Crystal  Symmetry  System  Method  Remark  Result
In₂SiGeO₇  Cm, monoclinic  -  GGA-PBE  doubtful: it includes the strain energy of another functional's geometry  formation energy per atom -1.9 eV per atom
Al₂GaAsSb₂  P1, triclinic  neutral aluminum-site vacancy (V_Al) (site 1 of 4), 24-atom cell, μi = μi(pure element)  PBE+D4  doubtful: it includes the strain energy of another functional's geometry  energy of formation 2.2 eV
orthorhombic OsB₂  Pmmn, orthorhombic  (100) face, 4.3 Å thin film  r²SCAN  -  electronic density of states near the Fermi level (within about 0.2 eV) 0.380 states/eV per atom
Na4MgTe2Cl2  I4/mmm  -  DFT-LDA  doubtful  mean clamped-ion dielectric constant 4.791; polarization-averaged long-wavelength refractive index 2.189